Computed values

IrSiTe [Pbca] by r2SCAN → density 10.04 g/cm³, energy above competing phases -37 meV/atom, cohesive energy 5.24 eV/atom
iron rhodium germanide Fe<sub>3</sub>Rh<sub>4</sub>Ge [P4/mmm] by r2SCAN → volume 13.3 Å³/atom
thorium molybdenum carbide Th<sub>2</sub>Mo<sub>2</sub>C<sub>3</sub> [C2/m] by r2SCAN → bulk modulus 163 GPa
Cd2ZnSe3 [Imm2], (100) surface by r2SCAN → ionization potential 5.93 eV
Fe<sub>2</sub>Rh<sub>2</sub>Al intermetallic [R-3m] by r2SCAN → density 8.69 g/cm³, energy above competing phases 131 meV/atom, cohesive energy 5.22 eV/atom, states at Fermi level 0.50 per eV per atom
Hf<sub>6</sub>CO<sub>2</sub> [P-31m], (10-10) surface plane by r2SCAN → surface energy 1.79 J/m2
TaVC [P3m1] by r2SCAN → surface energy of the lowest termination of the easiest face 3.42 J/m², work function of the lowest termination of the easiest face 3.70 eV
Pb<sub>4</sub>SnTeS<sub>4</sub> [R3m] by HSE06+D3 → formation energy -0.52 eV/atom